Calculated properties

formula, space group, case, theory, remark, local p-channel spin population (PAW-sphere projection) [electrons]
monoclinic HfO2, P21/c, "interstitial Mo, charge -3, spin 1/2, about C1 symmetry, nucleus: O with 4 Hf at 2.11 to 2.25 Å, 3.63 Å from the atom with the most spin", HSE06, this charge is never the stable one, 0.009
alpha-Al2O3, R-3c, "interstitial O, charge +2, spin 1, about C1 symmetry, nucleus: O with 1 O at 1.33 Å and 3 Al at 1.88 to 2.18 Å, 1.33 Å from the atom with the most spin", HSE06, "a lower, rearranged state exists; the ground state is unsure", 0.215
alpha-quartz SiO2, -, "complex formed by Si-site Ge and an O-site vacancy (Ge_Si–V_O), charge -1, spin 1/2, about C1 symmetry, nucleus: O with 2 Si at 1.60 to 1.64 Å, 3.71 Å from the atom with the most spin", HSE06, "a lower, rearranged state exists", 0.040